Computed values

Within r²SCANh, Ag2HgGeSe4 (I-42m) is found to have a formation energy of -0.3 eV/atom.

Within r²SCAN+rVV10, In3GaBi4 (P-43m) is found to have a formation energy of 0.1 eV/atom.

SrB2S4 (P21/c) was studied in DFT-r2SCAN, where its formation energy equals -1.1 eV/atom.

Within DFT-PBEsol, La4SbTe2 (I-42d) is found to have a formation energy of -1.3 eV/atom.

Sc3IrO6 (R-3) was studied in DFT-HSE06, where its formation energy equals -2.9 eV/atom.

Zr3Pd4Si4 (Immm) was studied in DFT-r2SCAN, where its formation energy equals -0.9 eV/atom.

ZnAlON (Pca21) was studied in HSEsol, where its formation energy equals -1.6 eV/atom.

ZrZn2In (P4/mmm) was studied in DFT-r2SCAN, where its formation energy equals -0.4 eV/atom.